- NbTaCSi [Pmm2]: MACE-MPA-0 (machine-learned potential) (remark: without LO-TO splitting) ω_max(Γ) 324 1/cm